Ta6NbN7 (Pm), W substituting for Ta (site 2 of 3), 1 in 12; MS-B86bl (remark: doubtful: it includes the strain energy of another functional's geometry); ΔE$_{sub}$ 1.89 eV
EuFCl (P4/nmm), (100) surface, 10.1 Å film; HSEsol; magnetization M 2.33 μB/atom
Ga$_3$Pd$_2$Y$_2$ (C2/m); HSE12s; density of electronic states g(E) within roughly 0.4 eV on either side of the Fermi level 0.476 states/eV per atom
W8Cr (I4/mmm), neutral Cr-on-W antisite (14-fold site), 27-atom cell, W-rich; r2SCAN; ΔE$_f$ 0.06 eV
TaRhP (Pnma), Sb substituting for P, 1 in 8; MACE-MPA-0 (machine-learned potential); ΔE$_{sub}$ 2.24 eV
monoclinic CaGe$_2$O$_5$, Bi-on-Ca substitution, 1 of 4 replaced; TASK; computed largest energy gap near the Fermi level 4.353 eV; computed HOMO-LUMO gap 0.000 eV
CdSe (Fm-3m); PBEsol; density of electronic states g(E) within roughly 0.4 eV on either side of the Fermi level 0.335 states/eV per atom
Al$_4$As$_3$Ga$_2$N$_3$ (P3m1), Si-on-As substitution (next to 1 Al and 3 Ga), 1 of 9 replaced; PET-MAD-S 1.6 (machine-learned potential); ΔE$_{sub}$ 1.11 eV